* tetragonal Mo2IrB2 (space group P4/mbm, #127): the learned potential PET-MAD energy of the lowest competing structure found in a search relative to this crystal -41 meV per atom